DFT results

Q: What does ωB97M-V/SMD//B3LYP-D4 give for the aqueous cleavage of the Si-N bond of SiF3-NHSiH3 (a cluster model of silicon nitride) by H3PO4 (2 further explicit waters, etchant at 1 mol/L, associative path) (remark: this method missed its lab check; the change with temperature is unreliable; rough, as its top isn't a saddle; ωB97M-V's Si-N barriers are far below those from measured etch rates)?
A: The effective activation Gibbs energy at 80 °C (maximum rise above the lowest preceding minimum, reactants and off-path minima included) is 45.4 kJ mol⁻¹, the common logarithm of the transition-state theory (TST) rate per bond per second in 1 molar etchant at 80 °C is 6.1, the effective activation Gibbs energy at 160 °C (maximum rise above the lowest preceding minimum, reactants and off-path minima included) is 51.7 kJ mol⁻¹ and the common logarithm of the transition-state theory (TST) rate per bond per second in 1 molar etchant at 160 °C is 6.7.

Q: What does ωB97M-V/SMD//B3LYP-D4 give for the aqueous oxidation of the Si-H bond of SiH2(GeH3)-H (a cluster model of SiGe) by H2O2 with NH3 (3 further explicit waters, etchant at 1 mol/L, its parts already together, multistep oxidation) (remark: this method missed its lab check; the change with temperature is unreliable)?
A: The free energy of activation ΔG_act (80 °C, max. rise from reactants or any prior minimum) is 123.2 kJ mol⁻¹ and the log10(k_Eyring/s⁻¹) per bond at 80 °C with 1 mol/L pre-associated etchant is -5.4.